Relaxed structures from a DFT study of these cases:
- a 2-atom Zn cluster on Rh(111)
- a single Zn adatom on Rh(111)
- a 3-atom Zn cluster on Rh(111)
- a 4-atom Zn cluster on Rh(111)
- a 5-atom Zn cluster on Rh(111)
- a 6-atom Zn cluster on Rh(111)

They can include metastable forms and reference structures, such as a clean host or a free molecule. Learned potentials proposed many of the starting structures, and made any amorphous part.

A slab (Rh64Zn4, net moment 2 μB), relaxed in r2SCAN+rVV10 with the first 32 atoms held:
68
Lattice="10.7147 0 0 5.3573 9.2792 0 0 0 25.1" pbc="T T F"
Rh 1.339 0.774 2
Rh 4.019 0.774 2
Rh 6.696 0.774 2
Rh 9.376 0.774 2
Rh 2.679 3.093 2
Rh 5.357 3.093 2
Rh 8.036 3.093 2
Rh 10.715 3.093 2
Rh 4.019 5.412 2
Rh 6.696 5.412 2
Rh 9.376 5.412 2
Rh 12.054 5.412 2
Rh 5.357 7.732 2
Rh 8.036 7.732 2
Rh 10.715 7.732 2
Rh 13.393 7.732 2
Rh 2.679 1.546 4.187
Rh 5.357 1.546 4.187
Rh 8.036 1.546 4.187
Rh 10.715 1.546 4.187
Rh 4.019 3.866 4.187
Rh 6.696 3.866 4.187
Rh 9.376 3.866 4.187
Rh 12.054 3.866 4.187
Rh 5.357 6.186 4.187
Rh 8.036 6.186 4.187
Rh 10.715 6.186 4.187
Rh 13.393 6.186 4.187
Rh 6.696 8.506 4.187
Rh 9.376 8.506 4.187
Rh 12.054 8.506 4.187
Rh 14.733 8.506 4.187
Rh 2.679 0.003 6.339
Rh 5.357 0.003 6.339
Rh 1.343 2.322 6.344
Rh 6.692 2.322 6.344
Rh 9.375 2.325 6.348
Rh 8.033 4.638 6.339
Rh 10.717 4.638 6.339
Rh 4.018 6.955 6.344
Rh 6.694 6.957 6.339
Rh 9.375 6.959 6.338
Rh 12.057 6.957 6.339
Rh 5.362 9.276 6.348
Rh 13.389 9.276 6.348
Rh 4.018 2.33 6.361
Rh 2.687 4.634 6.36
Rh 5.349 4.634 6.36
Rh 4.018 0.715 8.513
Rh 1.33 0.765 8.503
Rh 6.706 0.765 8.503
Rh 9.375 0.773 8.502
Rh 2.636 3.068 8.541
Rh 5.4 3.068 8.541
Rh 8.048 3.089 8.502
Rh 10.703 3.089 8.503
Rh 6.747 5.441 8.513
Rh 9.375 5.413 8.498
Rh 12.004 5.441 8.513
Rh 4.018 5.463 8.539
Rh 5.36 7.745 8.503
Rh 8.036 7.732 8.498
Rh 10.715 7.732 8.498
Rh 13.39 7.745 8.503
Zn 4.019 2.171 10.503
Zn 5.477 4.716 10.503
Zn 13.274 4.717 10.503
Zn 4.018 3.858 12.337

A slab (Rh64Zn4), relaxed in RPBE with the first 32 atoms held:
68
Lattice="10.9002 0 0 5.4501 9.4399 0 0 0 25.5347" pbc="T T F"
Rh 1.362 0.787 2.035
Rh 4.088 0.787 2.035
Rh 6.812 0.787 2.035
Rh 9.538 0.787 2.035
Rh 2.725 3.147 2.035
Rh 5.45 3.147 2.035
Rh 8.175 3.147 2.035
Rh 10.9 3.147 2.035
Rh 4.088 5.506 2.035
Rh 6.812 5.506 2.035
Rh 9.538 5.506 2.035
Rh 12.262 5.506 2.035
Rh 5.45 7.866 2.035
Rh 8.175 7.866 2.035
Rh 10.9 7.866 2.035
Rh 13.625 7.866 2.035
Rh 2.725 1.573 4.259
Rh 5.45 1.573 4.259
Rh 8.175 1.573 4.259
Rh 10.9 1.573 4.259
Rh 4.088 3.933 4.259
Rh 6.812 3.933 4.259
Rh 9.538 3.933 4.259
Rh 12.262 3.933 4.259
Rh 5.45 6.293 4.259
Rh 8.175 6.293 4.259
Rh 10.9 6.293 4.259
Rh 13.625 6.293 4.259
Rh 6.812 8.653 4.259
Rh 9.538 8.653 4.259
Rh 12.262 8.653 4.259
Rh 14.988 8.653 4.259
Rh 2.727 0.004 6.439
Rh 5.448 0.004 6.44
Rh 1.371 2.365 6.447
Rh 6.804 2.365 6.447
Rh 9.538 2.365 6.444
Rh 8.17 4.719 6.439
Rh 10.905 4.719 6.44
Rh 4.087 7.07 6.447
Rh 6.81 7.075 6.44
Rh 9.538 7.08 6.436
Rh 12.265 7.075 6.44
Rh 5.455 9.437 6.444
Rh 13.621 9.437 6.444
Rh 4.088 2.372 6.467
Rh 2.736 4.713 6.466
Rh 5.439 4.713 6.467
Rh 1.351 0.776 8.632
Rh 6.824 0.776 8.632
Rh 9.538 0.786 8.628
Rh 8.19 3.141 8.632
Rh 10.885 3.141 8.632
Rh 9.537 5.507 8.627
Rh 5.453 7.882 8.632
Rh 8.176 7.866 8.628
Rh 10.899 7.866 8.627
Rh 13.622 7.882 8.632
Rh 4.087 0.727 8.65
Rh 2.681 3.121 8.695
Rh 5.494 3.121 8.695
Rh 6.864 5.535 8.651
Rh 12.211 5.535 8.651
Rh 4.087 5.558 8.693
Zn 4.089 2.175 10.722
Zn 5.6 4.814 10.721
Zn 13.475 4.814 10.721
Zn 4.087 3.927 12.669

A slab (Rh64Zn5), relaxed in PBEsol with the first 32 atoms held:
69
Lattice="10.692 0 0 5.346 9.2596 0 0 0 25.047" pbc="T T F"
Rh 1.336 0.772 1.996
Rh 4.01 0.772 1.996
Rh 6.682 0.772 1.996
Rh 9.356 0.772 1.996
Rh 2.673 3.087 1.996
Rh 5.346 3.087 1.996
Rh 8.019 3.087 1.996
Rh 10.692 3.087 1.996
Rh 4.01 5.401 1.996
Rh 6.682 5.401 1.996
Rh 9.356 5.401 1.996
Rh 12.028 5.401 1.996
Rh 5.346 7.716 1.996
Rh 8.019 7.716 1.996
Rh 10.692 7.716 1.996
Rh 13.365 7.716 1.996
Rh 2.673 1.543 4.178
Rh 5.346 1.543 4.178
Rh 8.019 1.543 4.178
Rh 10.692 1.543 4.178
Rh 4.01 3.858 4.178
Rh 6.682 3.858 4.178
Rh 9.356 3.858 4.178
Rh 12.028 3.858 4.178
Rh 5.346 6.173 4.178
Rh 8.019 6.173 4.178
Rh 10.692 6.173 4.178
Rh 13.365 6.173 4.178
Rh 6.682 8.488 4.178
Rh 9.356 8.488 4.178
Rh 12.028 8.488 4.178
Rh 14.702 8.488 4.178
Rh 4.01 2.309 6.331
Rh 6.694 2.311 6.336
Rh 9.356 2.322 6.326
Rh 12.018 2.311 6.337
Rh 5.349 4.633 6.327
Rh 8.019 4.633 6.322
Rh 10.692 4.633 6.323
Rh 13.363 4.633 6.326
Rh 9.356 6.946 6.321
Rh 6.688 6.95 6.334
Rh 12.024 6.95 6.334
Rh 14.702 6.955 6.327
Rh 5.35 9.257 6.331
Rh 8.02 9.254 6.333
Rh 10.692 9.254 6.333
Rh 13.362 9.257 6.331
Rh 9.356 0.783 8.448
Rh 1.379 0.801 8.517
Rh 4.01 0.779 8.487
Rh 6.641 0.801 8.516
Rh 2.683 3.1 8.477
Rh 5.337 3.1 8.478
Rh 8.012 3.121 8.517
Rh 10.7 3.121 8.518
Rh 4.01 5.378 8.474
Rh 6.686 5.391 8.478
Rh 9.356 5.399 8.471
Rh 12.026 5.391 8.477
Rh 5.343 7.664 8.516
Rh 8.041 7.702 8.508
Rh 10.671 7.703 8.507
Rh 13.369 7.664 8.516
Zn 8.021 1.525 10.505
Zn 10.691 1.525 10.505
Zn 14.702 8.437 10.546
Zn 6.672 8.478 10.489
Zn 12.04 8.478 10.489

A slab (Rh64Zn5), relaxed in PBEsol with the first 32 atoms held:
69
Lattice="10.692 0 0 5.346 9.2596 0 0 0 25.047" pbc="T T F"
Rh 1.336 0.772 1.996
Rh 4.01 0.772 1.996
Rh 6.682 0.772 1.996
Rh 9.356 0.772 1.996
Rh 2.673 3.087 1.996
Rh 5.346 3.087 1.996
Rh 8.019 3.087 1.996
Rh 10.692 3.087 1.996
Rh 4.01 5.401 1.996
Rh 6.682 5.401 1.996
Rh 9.356 5.401 1.996
Rh 12.028 5.401 1.996
Rh 5.346 7.716 1.996
Rh 8.019 7.716 1.996
Rh 10.692 7.716 1.996
Rh 13.365 7.716 1.996
Rh 2.673 1.543 4.178
Rh 5.346 1.543 4.178
Rh 8.019 1.543 4.178
Rh 10.692 1.543 4.178
Rh 4.01 3.858 4.178
Rh 6.682 3.858 4.178
Rh 9.356 3.858 4.178
Rh 12.028 3.858 4.178
Rh 5.346 6.173 4.178
Rh 8.019 6.173 4.178
Rh 10.692 6.173 4.178
Rh 13.365 6.173 4.178
Rh 6.682 8.488 4.178
Rh 9.356 8.488 4.178
Rh 12.028 8.488 4.178
Rh 14.702 8.488 4.178
Rh 2.67 0.001 6.329
Rh 8.025 0.006 6.325
Rh 10.69 0 6.347
Rh 1.336 2.316 6.333
Rh 4.008 2.32 6.33
Rh 6.681 2.31 6.331
Rh 9.363 2.315 6.322
Rh 5.346 4.628 6.321
Rh 8.02 4.63 6.33
Rh 10.695 4.625 6.323
Rh 13.365 4.634 6.347
Rh 6.685 6.948 6.321
Rh 9.36 6.949 6.331
Rh 12.027 6.938 6.325
Rh 14.697 6.949 6.34
Rh 10.698 9.257 6.337
Rh 1.375 0.79 8.516
Rh 4.009 0.774 8.478
Rh 6.65 0.801 8.518
Rh 9.346 0.825 8.508
Rh 2.677 3.048 8.516
Rh 5.354 3.083 8.476
Rh 8.016 3.102 8.475
Rh 10.686 3.092 8.48
Rh 4.061 5.382 8.516
Rh 6.703 5.392 8.471
Rh 9.342 5.399 8.475
Rh 11.979 5.386 8.508
Rh 5.39 7.685 8.517
Rh 8.028 7.714 8.475
Rh 10.652 7.734 8.518
Rh 13.363 7.72 8.45
Zn 0.005 0 10.477
Zn 2.679 4.631 10.477
Zn 4.056 6.92 10.546
Zn 12.037 6.94 10.498
Zn 13.375 9.257 10.499

A slab (Rh64Zn5), relaxed in PBEsol with the first 32 atoms held:
69
Lattice="10.692 0 0 5.346 9.2596 0 0 0 25.047" pbc="T T F"
Rh 1.336 0.772 1.996
Rh 4.01 0.772 1.996
Rh 6.682 0.772 1.996
Rh 9.356 0.772 1.996
Rh 2.673 3.087 1.996
Rh 5.346 3.087 1.996
Rh 8.019 3.087 1.996
Rh 10.692 3.087 1.996
Rh 4.01 5.401 1.996
Rh 6.682 5.401 1.996
Rh 9.356 5.401 1.996
Rh 12.028 5.401 1.996
Rh 5.346 7.716 1.996
Rh 8.019 7.716 1.996
Rh 10.692 7.716 1.996
Rh 13.365 7.716 1.996
Rh 2.673 1.543 4.178
Rh 5.346 1.543 4.178
Rh 8.019 1.543 4.178
Rh 10.692 1.543 4.178
Rh 4.01 3.858 4.178
Rh 6.682 3.858 4.178
Rh 9.356 3.858 4.178
Rh 12.028 3.858 4.178
Rh 5.346 6.173 4.178
Rh 8.019 6.173 4.178
Rh 10.692 6.173 4.178
Rh 13.365 6.173 4.178
Rh 6.682 8.488 4.178
Rh 9.356 8.488 4.178
Rh 12.028 8.488 4.178
Rh 14.702 8.488 4.178
Rh 5.344 0.002 6.327
Rh 1.337 2.317 6.326
Rh 4.005 2.316 6.323
Rh 6.686 2.313 6.328
Rh 9.354 2.32 6.327
Rh 5.343 4.633 6.323
Rh 8.017 4.631 6.326
Rh 10.691 4.632 6.331
Rh 13.363 4.631 6.328
Rh 4.008 6.943 6.326
Rh 6.686 6.942 6.328
Rh 9.367 6.939 6.349
Rh 12.026 6.945 6.331
Rh 5.352 9.257 6.327
Rh 8.023 9.258 6.328
Rh 13.36 9.258 6.327
Rh 1.332 0.777 8.481
Rh 4.012 0.807 8.502
Rh 6.691 0.784 8.481
Rh 9.358 0.771 8.471
Rh 10.693 3.041 8.502
Rh 2.682 3.078 8.476
Rh 5.348 3.086 8.469
Rh 8.013 3.074 8.481
Rh 4.021 5.398 8.476
Rh 6.653 5.382 8.501
Rh 9.335 5.378 8.505
Rh 12.068 5.379 8.494
Rh 5.34 7.719 8.48
Rh 7.989 7.734 8.5
Rh 10.703 7.747 8.506
Rh 13.406 7.739 8.502
Zn 10.744 4.545 10.495
Zn 7.93 6.178 10.507
Zn 12.127 6.942 10.495
Zn 9.306 8.561 10.508
Zn 10.034 6.552 11.761

A slab (Rh64Zn5, net moment 2.5 μB), relaxed in r2SCAN+rVV10 with the first 32 atoms held:
69
Lattice="10.7147 0 0 5.3573 9.2792 0 0 0 25.1" pbc="T T F"
Rh 1.339 0.774 2
Rh 4.019 0.774 2
Rh 6.696 0.774 2
Rh 9.376 0.774 2
Rh 2.679 3.093 2
Rh 5.357 3.093 2
Rh 8.036 3.093 2
Rh 10.715 3.093 2
Rh 4.019 5.412 2
Rh 6.696 5.412 2
Rh 9.376 5.412 2
Rh 12.054 5.412 2
Rh 5.357 7.732 2
Rh 8.036 7.732 2
Rh 10.715 7.732 2
Rh 13.393 7.732 2
Rh 2.679 1.546 4.187
Rh 5.357 1.546 4.187
Rh 8.036 1.546 4.187
Rh 10.715 1.546 4.187
Rh 4.019 3.866 4.187
Rh 6.696 3.866 4.187
Rh 9.376 3.866 4.187
Rh 12.054 3.866 4.187
Rh 5.357 6.186 4.187
Rh 8.036 6.186 4.187
Rh 10.715 6.186 4.187
Rh 13.393 6.186 4.187
Rh 6.696 8.506 4.187
Rh 9.376 8.506 4.187
Rh 12.054 8.506 4.187
Rh 14.733 8.506 4.187
Rh 9.375 2.327 6.338
Rh 5.359 4.643 6.348
Rh 8.035 4.644 6.34
Rh 10.715 4.644 6.34
Rh 13.391 4.642 6.347
Rh 6.703 6.964 6.349
Rh 9.375 6.959 6.335
Rh 12.047 6.964 6.349
Rh 14.733 6.97 6.341
Rh 5.36 9.276 6.344
Rh 8.037 9.272 6.347
Rh 10.713 9.273 6.348
Rh 13.39 9.276 6.344
Rh 4.018 2.314 6.352
Rh 6.708 2.317 6.352
Rh 12.043 2.317 6.352
Rh 1.381 0.802 8.54
Rh 4.018 0.776 8.514
Rh 6.655 0.802 8.54
Rh 9.375 0.784 8.467
Rh 2.685 3.104 8.508
Rh 5.351 3.104 8.508
Rh 8.029 3.127 8.543
Rh 10.721 3.127 8.543
Rh 4.018 5.391 8.503
Rh 6.701 5.403 8.506
Rh 9.375 5.409 8.497
Rh 12.05 5.403 8.507
Rh 5.354 7.681 8.538
Rh 8.059 7.719 8.534
Rh 10.692 7.719 8.534
Rh 13.396 7.681 8.539
Zn 8.039 1.522 10.521
Zn 10.712 1.522 10.521
Zn 6.683 8.496 10.506
Zn 12.067 8.496 10.506
Zn 14.733 8.454 10.562

A slab (Rh64Zn5), relaxed in RPBE with the first 32 atoms held:
69
Lattice="10.9002 0 0 5.4501 9.4399 0 0 0 25.5347" pbc="T T F"
Rh 1.362 0.787 2.035
Rh 4.088 0.787 2.035
Rh 6.812 0.787 2.035
Rh 9.538 0.787 2.035
Rh 2.725 3.147 2.035
Rh 5.45 3.147 2.035
Rh 8.175 3.147 2.035
Rh 10.9 3.147 2.035
Rh 4.088 5.506 2.035
Rh 6.812 5.506 2.035
Rh 9.538 5.506 2.035
Rh 12.262 5.506 2.035
Rh 5.45 7.866 2.035
Rh 8.175 7.866 2.035
Rh 10.9 7.866 2.035
Rh 13.625 7.866 2.035
Rh 2.725 1.573 4.259
Rh 5.45 1.573 4.259
Rh 8.175 1.573 4.259
Rh 10.9 1.573 4.259
Rh 4.088 3.933 4.259
Rh 6.812 3.933 4.259
Rh 9.538 3.933 4.259
Rh 12.262 3.933 4.259
Rh 5.45 6.293 4.259
Rh 8.175 6.293 4.259
Rh 10.9 6.293 4.259
Rh 13.625 6.293 4.259
Rh 6.812 8.653 4.259
Rh 9.538 8.653 4.259
Rh 12.262 8.653 4.259
Rh 14.988 8.653 4.259
Rh 4.088 2.353 6.447
Rh 9.538 2.362 6.447
Rh 5.453 4.723 6.443
Rh 8.175 4.721 6.439
Rh 10.9 4.722 6.439
Rh 13.623 4.723 6.443
Rh 9.538 7.081 6.438
Rh 14.988 7.095 6.449
Rh 8.174 9.434 6.449
Rh 10.902 9.435 6.45
Rh -0.001 -0.001 6.455
Rh 8.176 -0.001 6.455
Rh 6.824 2.353 6.454
Rh 12.251 2.353 6.454
Rh 6.816 7.086 6.452
Rh 12.26 7.086 6.451
Rh 4.088 0.795 8.642
Rh 9.537 0.798 8.64
Rh 2.735 3.159 8.636
Rh 5.44 3.159 8.636
Rh 4.088 5.482 8.633
Rh 6.815 5.493 8.636
Rh 9.538 5.503 8.628
Rh 12.261 5.493 8.636
Rh 1.406 0.813 8.687
Rh 6.769 0.812 8.687
Rh 8.167 3.186 8.672
Rh 10.909 3.186 8.673
Rh 5.452 7.815 8.685
Rh 8.2 7.849 8.664
Rh 10.875 7.85 8.665
Rh 13.624 7.815 8.685
Zn 8.137 1.608 10.725
Zn 10.937 1.606 10.725
Zn 6.852 8.614 10.711
Zn 12.227 8.615 10.712
Zn 14.988 8.545 10.767

A slab (Rh64Zn5, net moment 2 μB), relaxed in r2SCAN+rVV10 with the first 32 atoms held:
69
Lattice="10.7147 0 0 5.3573 9.2792 0 0 0 25.1" pbc="T T F"
Rh 1.339 0.774 2
Rh 4.019 0.774 2
Rh 6.696 0.774 2
Rh 9.376 0.774 2
Rh 2.679 3.093 2
Rh 5.357 3.093 2
Rh 8.036 3.093 2
Rh 10.715 3.093 2
Rh 4.019 5.412 2
Rh 6.696 5.412 2
Rh 9.376 5.412 2
Rh 12.054 5.412 2
Rh 5.357 7.732 2
Rh 8.036 7.732 2
Rh 10.715 7.732 2
Rh 13.393 7.732 2
Rh 2.679 1.546 4.187
Rh 5.357 1.546 4.187
Rh 8.036 1.546 4.187
Rh 10.715 1.546 4.187
Rh 4.019 3.866 4.187
Rh 6.696 3.866 4.187
Rh 9.376 3.866 4.187
Rh 12.054 3.866 4.187
Rh 5.357 6.186 4.187
Rh 8.036 6.186 4.187
Rh 10.715 6.186 4.187
Rh 13.393 6.186 4.187
Rh 6.696 8.506 4.187
Rh 9.376 8.506 4.187
Rh 12.054 8.506 4.187
Rh 14.733 8.506 4.187
Rh 5.356 0.003 6.341
Rh 8.031 0 6.343
Rh 1.341 2.321 6.342
Rh 4.014 2.322 6.34
Rh 9.373 2.324 6.343
Rh 2.678 4.64 6.345
Rh 5.353 4.642 6.34
Rh 8.033 4.639 6.34
Rh 10.713 4.641 6.346
Rh 4.017 6.957 6.342
Rh 6.7 6.956 6.343
Rh 12.052 6.96 6.346
Rh 5.363 9.276 6.348
Rh 8.041 9.278 6.343
Rh 6.7 2.318 6.35
Rh 9.389 6.952 6.371
Rh 1.338 0.779 8.508
Rh 4.02 0.809 8.525
Rh 6.703 0.782 8.508
Rh 9.377 0.772 8.5
Rh 10.714 3.045 8.527
Rh 2.685 3.085 8.505
Rh 5.358 3.092 8.499
Rh 8.031 3.082 8.508
Rh 4.028 5.411 8.505
Rh 6.666 5.393 8.526
Rh 9.354 5.388 8.54
Rh 12.089 5.392 8.509
Rh 5.352 7.731 8.509
Rh 8.008 7.749 8.522
Rh 10.726 7.763 8.54
Rh 13.435 7.757 8.526
Zn 10.8 4.533 10.514
Zn 7.916 6.199 10.529
Zn 12.191 6.939 10.514
Zn 9.304 8.606 10.529
Zn 10.057 6.568 11.689

A slab (Rh64Zn5), relaxed in RPBE with the first 32 atoms held:
69
Lattice="10.9002 0 0 5.4501 9.4399 0 0 0 25.5347" pbc="T T F"
Rh 1.362 0.787 2.035
Rh 4.088 0.787 2.035
Rh 6.812 0.787 2.035
Rh 9.538 0.787 2.035
Rh 2.725 3.147 2.035
Rh 5.45 3.147 2.035
Rh 8.175 3.147 2.035
Rh 10.9 3.147 2.035
Rh 4.088 5.506 2.035
Rh 6.812 5.506 2.035
Rh 9.538 5.506 2.035
Rh 12.262 5.506 2.035
Rh 5.45 7.866 2.035
Rh 8.175 7.866 2.035
Rh 10.9 7.866 2.035
Rh 13.625 7.866 2.035
Rh 2.725 1.573 4.259
Rh 5.45 1.573 4.259
Rh 8.175 1.573 4.259
Rh 10.9 1.573 4.259
Rh 4.088 3.933 4.259
Rh 6.812 3.933 4.259
Rh 9.538 3.933 4.259
Rh 12.262 3.933 4.259
Rh 5.45 6.293 4.259
Rh 8.175 6.293 4.259
Rh 10.9 6.293 4.259
Rh 13.625 6.293 4.259
Rh 6.812 8.653 4.259
Rh 9.538 8.653 4.259
Rh 12.262 8.653 4.259
Rh 14.988 8.653 4.259
Rh 5.448 0.001 6.443
Rh 4.082 2.359 6.443
Rh 6.816 2.358 6.445
Rh 9.537 2.365 6.443
Rh 12.263 2.362 6.441
Rh 5.448 4.724 6.443
Rh 8.173 4.721 6.442
Rh 13.62 4.723 6.448
Rh 4.086 7.079 6.441
Rh 6.819 7.078 6.448
Rh 5.456 9.436 6.443
Rh 8.18 9.435 6.448
Rh 13.62 9.437 6.443
Rh 10.899 4.724 6.453
Rh 9.55 7.072 6.472
Rh 12.258 7.078 6.453
Rh 1.356 0.793 8.635
Rh 6.82 0.799 8.636
Rh 9.54 0.785 8.629
Rh 2.732 3.139 8.633
Rh 5.451 3.146 8.628
Rh 8.168 3.133 8.636
Rh 4.098 5.504 8.632
Rh 5.441 7.868 8.635
Rh 4.088 0.822 8.667
Rh 10.9 3.1 8.667
Rh 6.782 5.488 8.667
Rh 9.514 5.481 8.674
Rh 12.297 5.486 8.67
Rh 8.147 7.882 8.681
Rh 10.911 7.899 8.674
Rh 13.665 7.89 8.666
Zn 10.949 4.607 10.728
Zn 8.067 6.277 10.743
Zn 12.384 7.094 10.727
Zn 9.498 8.753 10.743
Zn 10.231 6.678 12.088

A slab (Rh64Zn6), relaxed in PBEsol with the first 32 atoms held:
70
Lattice="10.692 0 0 5.346 9.2596 0 0 0 25.047" pbc="T T F"
Rh 1.336 0.772 1.996
Rh 4.01 0.772 1.996
Rh 6.682 0.772 1.996
Rh 9.356 0.772 1.996
Rh 2.673 3.087 1.996
Rh 5.346 3.087 1.996
Rh 8.019 3.087 1.996
Rh 10.692 3.087 1.996
Rh 4.01 5.401 1.996
Rh 6.682 5.401 1.996
Rh 9.356 5.401 1.996
Rh 12.028 5.401 1.996
Rh 5.346 7.716 1.996
Rh 8.019 7.716 1.996
Rh 10.692 7.716 1.996
Rh 13.365 7.716 1.996
Rh 2.673 1.543 4.178
Rh 5.346 1.543 4.178
Rh 8.019 1.543 4.178
Rh 10.692 1.543 4.178
Rh 4.01 3.858 4.178
Rh 6.682 3.858 4.178
Rh 9.356 3.858 4.178
Rh 12.028 3.858 4.178
Rh 5.346 6.173 4.178
Rh 8.019 6.173 4.178
Rh 10.692 6.173 4.178
Rh 13.365 6.173 4.178
Rh 6.682 8.488 4.178
Rh 9.356 8.488 4.178
Rh 12.028 8.488 4.178
Rh 14.702 8.488 4.178
Rh 4.01 2.307 6.328
Rh 6.692 2.31 6.327
Rh 9.356 2.321 6.329
Rh 12.02 2.31 6.327
Rh 5.353 4.634 6.328
Rh 8.026 4.635 6.335
Rh 10.687 4.634 6.336
Rh 13.359 4.634 6.328
Rh 6.69 6.948 6.335
Rh 9.356 6.945 6.321
Rh 12.022 6.948 6.335
Rh 14.702 6.956 6.327
Rh 5.352 9.257 6.329
Rh 8.02 9.252 6.336
Rh 10.692 9.252 6.336
Rh 13.36 9.257 6.329
Rh 9.357 0.772 8.446
Rh 1.375 0.801 8.517
Rh 4.011 0.778 8.489
Rh 6.646 0.801 8.517
Rh 2.693 3.098 8.471
Rh 5.329 3.098 8.472
Rh 7.977 3.106 8.516
Rh 10.736 3.106 8.517
Rh 4.011 5.381 8.472
Rh 6.678 5.399 8.489
Rh 9.357 5.422 8.51
Rh 12.035 5.399 8.488
Rh 5.341 7.67 8.516
Rh 8.037 7.707 8.511
Rh 10.676 7.707 8.51
Rh 13.372 7.671 8.517
Zn 8.002 1.554 10.541
Zn 10.71 1.554 10.542
Zn 9.356 3.838 10.492
Zn 6.664 8.499 10.493
Zn 12.047 8.499 10.492
Zn 14.702 8.467 10.542

A slab (Rh64Zn6), relaxed in PBEsol with the first 32 atoms held:
70
Lattice="10.692 0 0 5.346 9.2596 0 0 0 25.047" pbc="T T F"
Rh 1.336 0.772 1.996
Rh 4.01 0.772 1.996
Rh 6.682 0.772 1.996
Rh 9.356 0.772 1.996
Rh 2.673 3.087 1.996
Rh 5.346 3.087 1.996
Rh 8.019 3.087 1.996
Rh 10.692 3.087 1.996
Rh 4.01 5.401 1.996
Rh 6.682 5.401 1.996
Rh 9.356 5.401 1.996
Rh 12.028 5.401 1.996
Rh 5.346 7.716 1.996
Rh 8.019 7.716 1.996
Rh 10.692 7.716 1.996
Rh 13.365 7.716 1.996
Rh 2.673 1.543 4.178
Rh 5.346 1.543 4.178
Rh 8.019 1.543 4.178
Rh 10.692 1.543 4.178
Rh 4.01 3.858 4.178
Rh 6.682 3.858 4.178
Rh 9.356 3.858 4.178
Rh 12.028 3.858 4.178
Rh 5.346 6.173 4.178
Rh 8.019 6.173 4.178
Rh 10.692 6.173 4.178
Rh 13.365 6.173 4.178
Rh 6.682 8.488 4.178
Rh 9.356 8.488 4.178
Rh 12.028 8.488 4.178
Rh 14.702 8.488 4.178
Rh 5.349 -0.001 6.329
Rh 8.021 0.007 6.325
Rh 10.691 0.006 6.325
Rh 1.337 2.315 6.348
Rh 4.01 2.318 6.329
Rh 6.683 2.315 6.348
Rh 9.356 2.315 6.334
Rh 5.353 4.628 6.325
Rh 8.02 4.63 6.334
Rh 10.693 4.63 6.334
Rh 13.359 4.628 6.325
Rh 4.01 6.945 6.326
Rh 6.688 6.941 6.325
Rh 9.356 6.945 6.348
Rh 12.024 6.94 6.325
Rh 8.018 9.259 6.329
Rh 4.012 0.773 8.449
Rh 1.302 0.739 8.517
Rh 6.721 0.739 8.517
Rh 9.358 0.766 8.479
Rh 2.685 3.136 8.516
Rh 5.337 3.136 8.517
Rh 8.051 3.105 8.52
Rh 10.664 3.105 8.521
Rh 4.011 5.424 8.47
Rh 6.679 5.406 8.479
Rh 9.357 5.368 8.521
Rh 12.036 5.406 8.48
Rh 5.329 7.707 8.47
Rh 7.974 7.702 8.517
Rh 10.741 7.702 8.516
Rh 13.385 7.706 8.47
Zn 1.352 2.308 10.484
Zn 4.011 2.336 10.544
Zn 6.672 2.309 10.483
Zn 9.358 6.961 10.484
Zn 8.004 9.251 10.545
Zn 10.712 9.25 10.544

A slab (Rh64Zn6), relaxed in PBEsol with the first 32 atoms held:
70
Lattice="10.692 0 0 5.346 9.2596 0 0 0 25.047" pbc="T T F"
Rh 1.336 0.772 1.996
Rh 4.01 0.772 1.996
Rh 6.682 0.772 1.996
Rh 9.356 0.772 1.996
Rh 2.673 3.087 1.996
Rh 5.346 3.087 1.996
Rh 8.019 3.087 1.996
Rh 10.692 3.087 1.996
Rh 4.01 5.401 1.996
Rh 6.682 5.401 1.996
Rh 9.356 5.401 1.996
Rh 12.028 5.401 1.996
Rh 5.346 7.716 1.996
Rh 8.019 7.716 1.996
Rh 10.692 7.716 1.996
Rh 13.365 7.716 1.996
Rh 2.673 1.543 4.178
Rh 5.346 1.543 4.178
Rh 8.019 1.543 4.178
Rh 10.692 1.543 4.178
Rh 4.01 3.858 4.178
Rh 6.682 3.858 4.178
Rh 9.356 3.858 4.178
Rh 12.028 3.858 4.178
Rh 5.346 6.173 4.178
Rh 8.019 6.173 4.178
Rh 10.692 6.173 4.178
Rh 13.365 6.173 4.178
Rh 6.682 8.488 4.178
Rh 9.356 8.488 4.178
Rh 12.028 8.488 4.178
Rh 14.702 8.488 4.178
Rh 2.677 -0.001 6.329
Rh 5.353 0.001 6.334
Rh 8.016 0.002 6.341
Rh 1.337 2.317 6.326
Rh 4.006 2.317 6.323
Rh 6.691 2.312 6.326
Rh 9.353 2.318 6.328
Rh 5.345 4.631 6.322
Rh 8.019 4.626 6.333
Rh 10.689 4.629 6.328
Rh 13.363 4.632 6.329
Rh 6.685 6.944 6.33
Rh 9.364 6.939 6.342
Rh 14.702 6.948 6.328
Rh 12.028 6.95 6.333
Rh 5.345 9.257 6.335
Rh 1.336 0.779 8.484
Rh 4.004 0.809 8.5
Rh 6.648 0.807 8.503
Rh 9.394 0.795 8.502
Rh 2.68 3.08 8.476
Rh 5.345 3.091 8.469
Rh 8.012 3.082 8.489
Rh 10.696 3.051 8.504
Rh 4.026 5.387 8.473
Rh 6.653 5.385 8.503
Rh 9.338 5.383 8.502
Rh 12.061 5.378 8.499
Rh 5.348 7.716 8.484
Rh 7.992 7.732 8.499
Rh 10.694 7.734 8.507
Rh 13.395 7.684 8.502
Zn 13.396 9.231 10.448
Zn 10.741 4.568 10.499
Zn 7.949 6.172 10.509
Zn 12.18 6.895 10.543
Zn 9.303 8.585 10.507
Zn 10.052 6.59 11.755
